| Formula | Space group | System | Functional | Result |
|---|---|---|---|---|
| Ti3ScC4 | R-3m, no. 166 | - | r²SCAN | V/N 10.7 Å^3/atom |
| Co5Sr2RbGe5 | P4/nmm, no. 129 | - | r2SCAN+rVV10 | heat of formation -0.28 eV per atom |
| ThPt3 | Pm-3m | neutral Pt vacancy | r²SCAN | total magnetic moment difference (cell with one vacancy minus perfect cell) 0.00 μB |
| AlW3 | P4/nmm, no. 129 | - | GGA-PBEsol | magnetic moment per atom 0.00 Bohr magnetons per atom |